hydroxylated α-cristobalite SiO$_2$(101) (single silanols, 4.9 OH/nm²), reaction O-AlEt2* + H → O-AlEt* + C2H6 (ligand's removal by a hydrogen atom; following O-H* + AlEt3 → O-AlEt2* + C2H6; the grafted Al is bonded to one O and one OH of the surface), calculated in a cell of 1.63 square nanometers | RPBE//r2SCAN+rVV10 (remark: not checked against measurements) | energy change on reactant adsorption (adsorbed minus separated) 0.06 eV | final-state energy with the by-product desorbed, referenced to the isolated reactants -1.48 eV | reaction energy ΔE from non-interacting reactants to adsorbed products, desorption not included -1.31 eV | desorption energy of the gas-phase product -0.17 eV
clean (2×2)-reconstructed GaAs(111)B surface, reaction AsH2C(CH3)3(g) → AsHC(CH3)3* + H* (dissociative adsorption) at two atoms of one trimer (bare As and bare As), cell cross-section 1.66 nm² parallel to the surface | HSE06-D3(BJ)//r2SCAN+rVV10 (remark: not checked against measurements) | energy of adsorption before reaction, with negative values for bound states -0.63 eV | ΔE$_{rxn}$ from the separated reactants to the product -0.73 eV
SrF$_2$(111) surface, ligand transfer F* + AlCl(CH3)2 → CH3* + AlFCl(CH3), which hands CH3 to a top Sr atom (originally bonded to 7 F), simulation cell with a 1.29 nm² cross-section parallel to the surface | r2SCAN+rVV10 (remark: not checked against measurements) | energy of adsorption before the reaction step (negative if bound) -2.03 eV | energy change of reaction, separated reactants to products after desorption 1.19 eV | final-state energy before desorption, relative to the separated reactants -1.01 eV | product desorption energy 2.21 eV
Ge(111), with one H on each top Ge atom, etch step (*Ge)3Ge(OCH3) + HF(g) → (*Ge)2GeF(OCH3) + *GeH (HF breaking the Ge-Ge back bond), 1.25 nm² cell | HSE06-D3(BJ)//r2SCAN+rVV10 (remark: not checked against measurements) | energy of adsorption before the reaction step (negative if bound) -0.55 eV | ΔE from the separated reactants to the product 0.52 eV
HfF4(-111), ligand transfer F* + SiCl2(CH3)2 → Cl* + SiFCl(CH3)2, which hands Cl to a top Hf atom (originally bonded to 6 F), 1.78 nm² cell | ωB97M-V//r2SCAN+rVV10 (remark: not checked against measurements) | energy of adsorption before the reaction step (negative if bound) -0.64 eV | energy change of reaction, separated reactants to products after desorption -0.26 eV | final-state energy before desorption, relative to the separated reactants -0.61 eV | product desorption energy 0.35 eV
H-covered Si(111), reaction Si(SiH3)4(g) + H* → Si(SiH3)3* + SiH4(g) (exchange with a surface group; the two bonds swap partners) at a surface Si atom, 1.15 nm² cell | HSE06-D3(BJ)//r2SCAN+rVV10 with a CCSD(T) cluster correction (remark: not checked against measurements) | energy of adsorption before reaction, with negative values for bound states -0.49 eV | energy change on going from the separated reactants to the separated products -0.66 eV | product-complex energy relative to the separated reactants (products adsorbed, not yet desorbed) -0.81 eV | desorption energy of the gaseous product 0.15 eV
hydroxylated TiO$_2$ (anatase) (001), 4.7 terminal OH/nm^2, reaction O-Ti(OMe)3* + H2O → O-Ti(OH)(OMe)2* + MeOH (co-reactant's ligand exchange; following O-H* + Ti(OMe)4 → O-Ti(OMe)3* + MeOH; the grafted Ti is bonded to one O and one OH of the surface), cell cross-section 1.28 nm² parallel to the surface | r2SCAN+rVV10 (remark: not checked against measurements) | energy of adsorption before reaction, with negative values for bound states -0.82 eV | energy change on going from the separated reactants to the separated products 0.62 eV | E(separated products, best site found) − E(separated reactants) 0.15 eV | product-complex energy relative to the separated reactants (products adsorbed, not yet desorbed) 0.01 eV | desorption energy of the gaseous product 0.61 eV
β-Si$_3$N$_4$(0001) with NH$_2$ and NH coverages of 6.0 and 6.0 nm⁻², etch step (*N)2(*NH)SiH + HF(g) → (*N)2SiHF···*NH2 (HF adding across the Si-N back bond (to *NH)), computational cell spanning 1.50 nm² in the surface plane | HSE06-D3(BJ)//r2SCAN+rVV10 with a ωB97M-V cluster correction (remark: not checked against measurements) | energy change on adsorption of the intact reactant (negative if bound) -0.74 eV
TiN(111), with a full layer of O in the places of the next N, and H on one O in three, reaction O-H* + InMe3 → O-InMe2* + CH4 (first ligand exchange), 0.93 nm² cell | RPBE//r2SCAN+rVV10 (remark: not checked against measurements) | energy of adsorption before reaction, with negative values for bound states 0.01 eV | energy change on going from the separated reactants to the separated products -1.12 eV | product-complex energy relative to the separated reactants (products adsorbed, not yet desorbed) -0.98 eV | desorption energy of the gaseous product -0.15 eV
amorphous Si$_2$N$_2$O surface with 1.7 NH$_2$/nm², 3.4 OH/nm² and 3.4 NH/nm², etch step (*N)(*O)2Si(OH) + H2O(g) → (*N)(*O)Si(OH)2 + *OH (H2O breaking the Si-O back bond), surface Si with pre-reaction bonds to O of 1.62, 1.63 and 1.63 Å and to N of 1.71 Å, of which the 1.63 Å one breaks, lateral cell area 1.18 nm² | r2SCAN+rVV10 (remark: not checked against measurements; one patch of a glass that a learned potential made; one site of one small amorphous model; the surface is metastable, as it has a lower form) | energy change on adsorption of the intact reactant (negative if bound) -1.01 eV | reaction energy E$_{rxn}$ of product formation at the best site located, referenced to infinitely separated reactants -0.34 eV
β-ZrF$_4$(100) with one added ZrF$_4$ unit, ligand transfer F* + SiCl4 → Cl* + SiFCl3, which hands Cl to the added Zr atom (originally bonded to 6 F; already with 1 Cl in place of as many F), simulation cell with a 1.54 nm² cross-section parallel to the surface | ωB97M-V//r2SCAN+rVV10 (remark: not checked against measurements) | energy of adsorption before the reaction step (negative if bound) -0.63 eV | energy change of reaction, separated reactants to products after desorption -0.01 eV | final-state energy before desorption, relative to the separated reactants -0.63 eV | product desorption energy 0.63 eV | ΔE (separated reactants → separated products, most stable surface structure found) -0.22 eV
clean Ni(100) surface, etch step CH3F(g) → CH3 (on 2 Ni) + F (on 2 Ni) (CH3F breaking its C-F bond), simulation cell with a 0.96 nm² cross-section parallel to the surface | RPBE//r2SCAN+rVV10 (remark: not checked against measurements) | energy of adsorption before the reaction step (negative if bound) 0.25 eV | ΔE from the separated reactants to the product -0.50 eV
clean InP(110), etch step *InBr + Br2(g) → *InBr-Br + Br (on 1 P), where Br is shared with In (Br2 splitting its Br-Br bond; once the site has reacted with 1 Br2), simulation cell with a 1.47 nm² cross-section parallel to the surface | RPBE//r2SCAN+rVV10 (remark: not checked against measurements) | energy of adsorption before the reaction step (negative if bound) -0.21 eV | ΔE from the separated reactants to the product -1.00 eV
adsorbate-free Ge(001)-(2×1), reaction SiH2Cl2(g) → SiHCl2* + H* (dissociative adsorption; SiHCl2 goes to the Ge atom and H to the Ga atom) at the two atoms of one dimer (bare Ge and bare Ga), cell cross-section 2.56 nm² parallel to the surface | HSE06-D3(BJ)//r2SCAN+rVV10 (remark: not checked against measurements) | energy of adsorption before reaction, with negative values for bound states -0.77 eV | ΔE$_{rxn}$ from the separated reactants to the product -1.29 eV
H-covered AlN(000$\bar{1}$), reaction GeH4(g) + H* → GeH3* + H2(g) (exchange with a surface group; the molecule's Ge atom gives one of its own H atoms to the leaving group, and takes the surface's) at a surface N atom, H on three of every four top atoms, 1.00 nm² cell | RPBE//r2SCAN+rVV10 (remark: not checked against measurements) | energy change on reactant adsorption (adsorbed minus separated) 0.11 eV | final-state energy with the by-product desorbed, referenced to the isolated reactants 0.49 eV | reaction energy ΔE from non-interacting reactants to adsorbed products, desorption not included 0.50 eV | desorption energy of the gas-phase product 0.00 eV
GaF$_3$ (amorphous), ligand transfer F* + Sn(acac)2 → acac* + SnF(acac), which hands acac to a top Ga atom (originally bonded to 5 F), simulation cell with a 1.39 nm² cross-section parallel to the surface | rev-vdW-DF2//r2SCAN+rVV10 (remark: not checked against measurements; one site of one small amorphous model) | energy of adsorption before the reaction step (negative if bound) -1.52 eV | energy change of reaction, separated reactants to products after desorption -1.09 eV | final-state energy before desorption, relative to the separated reactants -1.93 eV | product desorption energy 0.84 eV
hydroxylated m-ZrO$_2$($\bar{1}$11) (4.5 bridging OH nm⁻²), reaction O-H* + Ta(NtBu)(NEt2)3 → O-Ta(NtBu)(NEt2)2* + HNEt2 (first ligand exchange), cell cross-section 1.33 nm² parallel to the surface | rev-vdW-DF2//r2SCAN+rVV10 (remark: not checked against measurements) | energy of adsorption before reaction, with negative values for bound states -1.03 eV | energy change on going from the separated reactants to the separated products -1.85 eV | E(separated products, best site found) − E(separated reactants) -2.18 eV | product-complex energy relative to the separated reactants (products adsorbed, not yet desorbed) -2.13 eV | desorption energy of the gaseous product 0.28 eV
hydroxylated monoclinic HfO2(-111), with 2.3 terminal OH and 2.3 bridging OH per nm², reaction O-AlMe(OiPr)* + H2O → O-Al(OH)(OiPr)* + CH4 (co-reactant's ligand exchange; following O-H* + AlMe2(OiPr) → O-AlMe(OiPr)* + CH4; the grafted Al is bonded to one O and one OH of the surface), 1.31 nm² cell | ωB97M-V//r2SCAN+rVV10 (remark: not checked against measurements) | energy of adsorption before reaction, with negative values for bound states -1.40 eV | energy change on going from the separated reactants to the separated products -1.40 eV | product-complex energy relative to the separated reactants (products adsorbed, not yet desorbed) -1.72 eV | desorption energy of the gaseous product 0.33 eV
bare (110)-oriented rutile SnO$_2$ surface, etch step CCl4(g) → CCl3 (near the surface, with no covalent bond to it) + Cl (on 1 Sn), where the CCl3 is held as a cation (CCl4 breaking its C-Cl bond), computational cell spanning 1.29 nm² in the surface plane | RPBE//r2SCAN+rVV10 (remark: not checked against measurements; sensitive to the slab's thickness) | energy change on adsorption of the intact reactant (negative if bound) 0.34 eV
dimer-reconstructed diamond(100)-(2×1) capped with one H per dimer atom, etch step (*C)2(*CH)CH + NF2(g) → (*C)2(*CH)C• + NHF2(g) (NF2• taking H), computational cell spanning 1.01 nm² in the surface plane | rev-vdW-DF2//r2SCAN+rVV10 (remark: not checked against measurements) | energy change on adsorption of the intact reactant (negative if bound) -0.12 eV | ΣE(isolated products) − ΣE(isolated reactants) 1.31 eV
bare Cu2O(111), reaction AlMe3 → AlMe2* + Me* (dissociative adsorption), calculated in a cell of 1.24 square nanometers | HSE06-D3(BJ)//r2SCAN+rVV10 (remark: not checked against measurements; includes a rearrangement of the surface; the reference surface relaxed to a lower form) | energy change on reactant adsorption (adsorbed minus separated) -2.68 eV
bare wurtzite ZnO(10-10), reaction ZrCl4 → ZrCl3* + Cl* (dissociative adsorption), calculated in a cell of 1.34 square nanometers | r2SCAN+rVV10 (remark: not checked against measurements) | energy change on reactant adsorption (adsorbed minus separated) -4.16 eV | ΔE$_{rxn}$ (separated reactants → product) -3.84 eV
otherwise H-covered 3C-SiC(001)-2×1, reaction H2O(g) → OH* + H* (dissociative adsorption) at the two atoms of one dimer (bare Si and bare Si), 1.52 nm² cell | RPBE//r2SCAN+rVV10 (remark: not checked against measurements) | energy of adsorption before reaction, with negative values for bound states -0.64 eV | ΔE$_{rxn}$ from the separated reactants to the product -3.16 eV
Al(111) clean surface, reaction BH3 → BH2* + H* (dissociative adsorption), cell cross-section 1.10 nm² parallel to the surface | rev-vdW-DF2//r2SCAN+rVV10 (remark: not checked against measurements) | energy of adsorption before reaction, with negative values for bound states -1.46 eV | ΔE$_{rxn}$ from the separated reactants to the product -0.66 eV